Calculated properties

compound  space group  method  plasma energy ħω_p [eV]  root-mean-square Fermi velocity [×10⁵ m/s]  λ × ρ0 [×10⁻¹⁶ Ω m²]  min. plasma freq. [eV]  largest principal plasma frequency [eV]  resistivity–mean free path product along the best axis [×10⁻¹⁶ Ω m²]
Nb2FeIr5  Amm2  r²SCAN  3.31  3.23  16.5  2.82  3.62  13.7
Ti2PdCu3  C2/c  r²SCAN  3.88  3.01  10.7  3.51  4.17  9.45